monoclinic CaVSiO5 (P21/c, No. 14) by r2SCAN+U → rigidity modulus 69 GPa, elastic modulus (E) 177 GPa